First-principles data

slab of Pca2_1 Hf₀.₅Zr₀.₅O₂(111) in contact on both sides with the (111) surface of short-circuited iridium electrodes, 6 cation planes thick, ordered alloy, fcc Ir strained to fit the film, abrupt single-domain model, polarization counted from cubic fluorite, with 1/2 O added and 1/2 H added for each outermost cation at its top interface, polarized away from the top interface | r2SCAN+rVV10 (remark: the same calculation in HSE06 missed its lab check) | n-type Schottky barrier with polarisation pointing away from the interface 2.59 eV | Schottky barrier for electrons Φ_Bn (P toward the contact) 2.33 eV | hole barrier Φ_h at the interface with negative bound polarization charge 2.01 eV | depth of the valence-band maximum below the electrode Fermi level (P toward the interface) 2.26 eV